At the DFT-HSE06 level, Na3Cu3P2Se2S6 [P1, #1] shows a calculated band gap of 2.86 eV. At the evGW@r2SCAN level, C8H6O2 [P2_1/c, #14] shows a calculated band gap of 5.75 eV.